Simulation summary

Within MACE-MPA-0 (machine-learned potential), Sc<sub>5</sub>MnCu<sub>4</sub> in P4/mmm is found to have an average volume per atom of 17.4 Å³/atom.
Within DFT-PBEsol, neutral C<sub>i</sub> in SrPtGa in P-6m2 (simulation box of 24 atoms) is found to have a density of states N(E) averaged over approximately E<sub>F</sub> ± 0.4 eV of 0.622 states/eV per atom.
Cd<sub>Zn</sub> in zincblende zinc telluride (dopant: Cd, 12.5%) was studied in DFT-PBEsol, where its theoretical width of the largest electronic gap close to E<sub>F</sub> equals 1.081 eV and its theoretical HOMO-LUMO energy gap ΔE<sub>HL</sub> equals 1.081 eV. When undoped ZnTe (F-43m) is measured, the band gap is 2.26 eV (298 K).
Within DFT-r2SCAN, In<sub>Ni</sub> in nickel cobalt sulphide in I4<sub>1</sub>/amd (substitution level 1/4) is found to have a density of states N(E) averaged over approximately E<sub>F</sub> ± 0.4 eV of 0.499 states/eV per atom.